| Compound | Symmetry | Case | experiment | Method | Remark | Result |
|---|---|---|---|---|---|---|
| HfZr2Nb2N5 | #8 | - | - | GGA-PBEsol | - | DOS within ~0.2 eV of E_F 0.315 states/eV per atom |
| ZrGeO4 | P-421m | - | - | SevenNet-l3i5 (machine-learned potential) | - | lowest optical-branch frequency at the BZ center (negative for an imaginary mode) 111.8 1/cm |
| ScMn2AlAs | #107 | non-spin-polarized | - | LDA | - | cell volume per atom 14.4 A^3/atom |
| HZO | #59 | under uniaxial strain of +0.5% in the [100] direction | - | LDA | - | longest Zr–neighbour distance in the first coordination sphere 2.327 Å; ⟨ε_⊥⟩ -0.167 % |
| Fe4Co3Ni | I4/mmm | +2.4% biaxial strain in the (100) plane | - | GGA-PBEsol | - | DOS within ~0.2 eV of E_F 1.040 states/eV per atom; degree of spin polarisation around E_F -70.10 %; highest spin moment of any atom 2.859 μ_B |
| LaPdBiSb | #129 | - | - | MACE-MPA-0 (machine-learned potential) | - | lowest optical-branch frequency at the BZ center (negative for an imaginary mode) 14.73 1/cm |
| rock-salt ZrC | Fm-3m | - | bulk modulus 223 GPa (cubic, 293 K, polycrystal average from single-crystal data) | RPBE | - | compression modulus 215 GPa |
| BaSnTi2O6 | #38 | - | - | mBJ | - | electron effective mass m* 1.15 m_e |
| FeIn2O4 | #74 | - | - | PBE+U | - | formation energy per atom -1.83 eV/atom |
| Bi2Sb2Se3Te3 | R3m | -1% uniaxial strain along [1-100] | - | PBE+D3 | doubtful: the gap is so narrow that the bands may be inverted | hole conductivity effective mass (directional harmonic mean) 0.210 m_e |
| YScGa6N8 | C2/m | - | - | GGA-PBEsol | - | cell volume per atom 10.5 A^3/atom |
| Re2AgAl | #123 | - | - | r²SCAN | - | cell volume per atom 14.9 A^3/atom |
| Ga2GeSiO7 | #8 | - | - | revPBE | - | electron effective mass m* 0.33 m_e |
| Sc2GaAlN4 | #156 | ε_biax = -3% in the (0001) plane, all other strains zero | - | PET-OMAD-S+D3(BJ) (machine-learned potential) | - | strain energy 28.44 meV atom⁻¹; half-trace of the in-plane stress tensor (compression negative) -13.20 GPa |
| SbGaNP | #6 | under uniaxial strain of +0.75% in the [001] direction | - | MACE-MPA-0 (machine-learned potential) | - | cell volume per atom 19.0 A^3/atom |
| lead monoxide | - | atomically thin sheet, uniaxial strain ε_yy = +6%, y in-plane and ⊥ shortest lattice vector | - | GGA-PBEsol | - | strain energy -0.142 meV atom⁻¹; uniaxial stress as force per unit width (positive for tension) 0.086 N/m |
| SiGe | #51 | P = 6 GPa | - | GGA-PBE | - | cell volume per atom 20.5 A^3/atom |
| NbW2MoSe8 | Pmm2 | -3.6% uniaxial strain along [001] | - | rev-vdW-DF2 | doubtful: the average over energy may be far from the value at the Fermi level itself, and can even change the other way | DOS within ~0.4 eV of E_F 0.283 states/eV per atom |
| W3Mo | #12 | ordered R-3m structure | - | GGA-PBEsol | - | cell volume per atom 15.6 A^3/atom |
| Na2LiGa3S3Se3 | P31c | - | - | WC | - | hole conductivity effective mass (directional harmonic mean) 0.455 m_e |
| lithium metagermanate | #36 | (010) plane strained biaxially by +0.5% | - | rigid-ion Morse (force field) | without LO-TO splitting | maximum zone-center phonon frequency (no LO-TO splitting) 911 1/cm |
| TaNbCN | #123 | ε_biax = +2.4% in the (100) plane, all other strains zero | - | PET-MAD-S 1.6 (machine-learned potential) | - | strain energy 21.93 meV atom⁻¹; half-trace of the in-plane stress tensor (compression negative) 12.82 GPa |
| AgIn | P-6m2 | +2% biaxial strain in the (11-20) plane | - | GGA-PBEsol | - | cell volume per atom 20.0 A^3/atom |
| In2TeSe | - | atomically thin sheet, biaxial in-plane strain ε = -1% | - | GGA-PBE | - | strain energy 1.434 meV atom⁻¹; mean in-plane 2D stress (positive = tensile) -0.586 N/m |
| Al7P4As3 | #8 | - | - | GGA-PBEsol | doubtful | electron effective mass m* 0.31 m_e |
| GeSc2Se4 | #119 | - | - | GGA-PBEsol | - | hole conductivity effective mass (directional harmonic mean) 0.459 m_e |
| Co6PdNi | #6 | (001) plane strained biaxially by -4.5% | - | LAK | - | DOS within ~0.2 eV of E_F 0.706 states/eV per atom; degree of spin polarisation around E_F -68.83 %; highest spin moment of any atom 1.975 μ_B |
| MnPtAs | #216 | - | - | GGA-PBEsol | - | stiffness matrix element C12 134.5 GPa; stiffness matrix element C44 27.65 GPa; highest spin moment of any atom 3.734 μ_B; Poisson's ratio (Hill) 0.438; longitudinal acoustic velocity (polycrystalline average) 3.995 km s⁻¹; aggregate shear-wave velocity V_S 1.331 km s⁻¹ |
| CrMnO4 | Cmmm | - | Mn0.5Cr0.5O2 (alloy, orthorhombically distorted rutile, CaCl2 type, Pnnm): saturation moment per atom 0.107 μB | HSE06 | - | magnetic moment per atom 0.17 Bohr magnetons per atom |
| LiCuBi | F-43m | - | - | GGA-PBEsol | without LO-TO splitting | maximum zone-center phonon frequency (no LO-TO splitting) 314 1/cm |
| La2GeCl2 | #166 | - | - | r2SCAN+D3(BJ) | - | electron effective mass m* 0.42 m_e |
| BaPbTi2O6 | Pmm2 | +2% uniaxial strain along [001] | - | GGA-PBEsol | doubtful | hole conductivity effective mass (directional harmonic mean) 0.886 m_e |